First-principles data

DFT-r2SCAN gives La3Mg3IrAu2 (P-62m) an elastic stiffness constant C11 of 87.3 GPa, an elastic stiffness constant C12 of 48.2 GPa, an elastic stiffness constant C13 of 59.3 GPa, an elastic stiffness constant C33 of 88.9 GPa and an elastic stiffness constant C44 of 25.9 GPa.
DFT-r2SCAN predicts that tetragonal ZnNi₉Ta₂ (P4/mmm) has an elastic stiffness constant C11 of 331 GPa, an elastic stiffness constant C12 of 173 GPa, an elastic stiffness constant C13 of 176 GPa, an elastic stiffness constant C33 of 310 GPa, an elastic stiffness constant C44 of 139 GPa and an elastic stiffness constant C66 of 135 GPa.